DFT results

At the DD-r²SCAN level, the F-F pair (Fᵢ–Fᵢ) in diamond cubic Si (most stable geometry for each charge state) (remark: the pair may not be bound) shows a charge-state +2 relaxation volume, Fermi level pinned to the valence band edge of 25.5 Å^3, a relaxation volume of the defect with charge +2, electron chemical potential at the CBM of 20.1 Å^3, a minimum dE_f/dε over defect orientations for biaxial tensile strain in the (001) plane, q = +2, E_F at the VBM of -201 meV/%, a maximum dE_f/dε over defect orientations for biaxial tensile strain in the (001) plane, q = +2, E_F at the VBM of -198 meV/%, a minimum ∂E_form/∂ε over orientations, uniaxial tension along [110] with lateral relaxation, charge state +2, Fermi level at E_v of -169 meV/% and a formation energy change per unit tensile strain under [110] uniaxial stress, highest value over orientations, q = +2, E_F at the valence band maximum of -16 meV/%.
According to r2SCAN, a N-for-C substitution (N_C) in 4H-SiC (space group P6₃mc, no. 186) (most stable geometry for each charge state) (remark: not checked against measurements) has a charge-state +1 relaxation volume, Fermi level pinned to the valence band edge of -2.7 Å^3, a relaxation volume of the defect with charge +1, electron chemical potential at the CBM of -2.3 Å^3, a biaxial strain coefficient of the formation energy ((001) plane, tensile strain positive) in charge state +1, Fermi energy at the valence-band maximum of 31 meV/% and a formation energy change per unit tensile strain under [100] uniaxial stress, q = +1, E_F at the valence band maximum of 12 meV/%.